Simulation summary

At the DD-PBE0 level, YBiO2I2 in P4mm shows a calculated minimum direct energy gap of 3.347 eV.